DFT results

AM05 run on GaLa3Zn2 [P4/mmm, tetragonal], -0.75% equibiaxial strain in (100) finished: density of states within about 0.2 eV of the Fermi level = 1.101 states/eV per atom